Crystal; System; Functional; Calculated widest gap in the density of states around E_F [eV]; Calculated E_gap (HOMO-LUMO) [eV]
stannite CdCu2SiTe4; substitutional Se impurity at the Te site (SeTe), 1 in 16; HSE06; 1.244; 1.244